Computed values

| Crystal | Space group | System | Method | Remark | Isotropic hyperfine coupling constant of ¹⁷⁷Hf [MHz] | ¹⁷⁷Hf dipolar HFC A_dip (A∥ = A_iso + 2A_dip) [MHz] |
|---|---|---|---|---|---|---|
| HfO2 | #29 | silicon-tantalum pair (Si_Hf–Ta_Hf), charge -2, spin 1/2, about C1 symmetry, nucleus: Hf with 7 O at 2.05 to 2.30 Å, 3.47 Å from the atom with the most spin | PBEsol on HSE06 geometries | hardly checked against measurements for such a metal; the electron may be partly the host's own; the isotropic part lacks core polarization | 13.8 | -0.28 |